1. La$_{3}$Fe$_{2}$Cu$_{2}$Si$_{4}$ (space group Immm, orthorhombic): DFT (r2SCAN) magnetic moment 0.0 μB per atom